Calculated properties

DFT (r2SCAN) run on MgNi2Cu3 (space group R-3m) finished: length of lattice vector a = 5.113 Å, c = 18.83 Å, density = 7.765 g/cc, mean nearest-neighbour (NN) spacing = 2.510 Å, minimum distance between any two atoms = 2.498 Å
DFT (LDA) run on tetragonal Mn-Co-Zn-In compound Mn2Co4ZnIn (space group P4/mmm) finished: electronic DOS in a window of about ±0.4 eV centered on the Fermi energy = 1.081 states/eV per atom, spin polarisation near the Fermi level = 42.98 %, highest spin moment of any atom = 2.727 μB, magnetocrystalline anisotropy energy E_MCA (positive favors an easy axis) = 0.006 meV per atom, magneto-crystalline anisotropy energy (MAE) per volume (positive values favour an easy axis) = 0.088 MJ/m³, mL (most magnetic element) = 0.018 μB
SG4 run on rhombohedral Ti5C4N (space group R-3m) finished: electronic DOS in a window of about ±0.4 eV centered on the Fermi energy = 0.226 states/eV per atom
rVV10 run on TiVCl6 (space group C2/m) finished: highest spin moment of any atom = 2.086 μB
DFT (r2SCAN) run on tetragonal Mg-Hf-Rh-Zn compound MgHfRh4Zn2 (space group P4/mmm) finished: electronic DOS in a window of about ±0.4 eV centered on the Fermi energy = 0.371 states/eV per atom
BEEF-vdW run on orthorhombic ordered SnGe1.5Si0.5N4 (space group Imm2), neutral Sn vacancy, 28-atom cell finished: net magnetic moment of the simulation cell (spin only) = 4 μB, highest spin moment of any atom = 0.495 μB
SevenNet-l3i5 (machine-learned potential) run on trigonal WVS3Te (space group P3m1), neutral S vacancy (site 5 of 6), 36-atom cell, from the pure elements (remark: doubtful: it includes the strain energy of another functional's geometry) finished: ΔEf = 0.93 eV
r2SCAN+D4 run on LiBrF4 (space group I-4), neutral F vacancy, 48-atom cell finished: net magnetic moment of the simulation cell (spin only) = 1 μB, highest spin moment of any atom = 0.352 μB